First-principles data

| Formula | System | Method | Remark | Frozen-geometry removal energy E_rem of neutral H [eV] |
|---|---|---|---|---|
| Si(100)-(2×1), with one NH2 and one H on each dimer, and every NH2 on the same side of the row | recoil ejection of H from the surface, 1.18 nm² slab at 0 K, outermost H launched along the outward normal, 1 bond to substrate N | PBEsol on r2SCAN geometries | the same calculation in r2SCAN missed its lab check on differences between elements' cohesive energies | 4.79 |